DFT results

We ran HISS+SOC on Ag2CdGeSe2Te2(110) surface [Fmm2] (15.3 Å film) and found that its electron affinity is 4.03 eV. When the (110) surface of Nb5C2 [C2/c] (10.0 Å film) is calculated with TASK, the density of states within about 0.2 eV of the Fermi level is 0.466 states/eV per atom. When the (11-20) surface of Ru2Co [P-6m2] (6.6 Å film) is calculated with HSEsol, the work function is 4.38 eV. When Sc4ZrZn [P4/mmm] is calculated with PET-MAD-S 1.6 (machine-learned potential) (remark: without LO-TO splitting), the top optical phonon is 202 cm⁻¹.